wurtzite aluminum nitride, hafnium–hafnium defect pair (Hf_Al–Hf_Al), charge +1, spin 1/2, about Cs symmetry, nucleus: Al with 4 N at 1.88 to 1.90 Å, 5.34 Å from the atom with the most spin by HSE06 (remark: the isotropic part lacks core polarization) => principal ²⁷Al hyperfine value (smallest in size) 11.3 MHz, principal ²⁷Al hyperfine value (middle in size) 11.3 MHz, principal ²⁷Al hyperfine value (largest in size) 13.5 MHz